K5AsS4Cl2 in Amm2 | r²SCAN+rVV10 | electron mass (along b) 0.90 m_e | electron mass (along c) 2.0 m_e | electron mass (along a) 8.6 m_e
Pd12InGa3 in P4/mmm | r²SCAN | volume 15.0 Å³ per atom
GaRh4HfMg2 in P4/mmm | r²SCAN | electrons per atom (filled shells, Ga 4p) 2.5 | band centre from the Fermi level (filled shells, Ga 4p) -3.50 eV
PdNi3Ca2Sb4 in P-4m2 | r²SCAN | density 6.93 g/cm³
TiSc2Se4 in C2/m | r²SCAN | electrons per atom (filled shells, Sc 3d) 1.7 | electrons per atom (filled shells, Ti 3d) 2.8 | band centre from the valence band top (filled shells, Ti 3d) -1.93 eV | electrons per atom (filled shells, Se 4p) 4.7 | band centre from the valence band top (filled shells, Se 4p) -3.66 eV
Ca2Rh3AuSn4 in P-4m2 | r²SCAN | states at Fermi level with spin-orbit coupling 0.58 per eV per atom
RhPdTe4 in P2/m | r²SCAN+rVV10 | shear modulus 28.5 GPa | Young's modulus 73.9 GPa | Poisson ratio 0.30 | density 8.19 g/cm³ | hydrostatic bulk modulus 56.3 GPa | universal anisotropy index 0.90
In2Po3 in Imm2 | r²SCAN+rVV10 | interband ε2 (0.5 eV) 2.3 | interband ε2 (0.75 eV) 3.1 | interband ε2 (1 eV) 4.5 | interband ε2 (1.25 eV) 6.1 | interband ε2 (1.5 eV) 7.2 | interband ε2 (2 eV) 11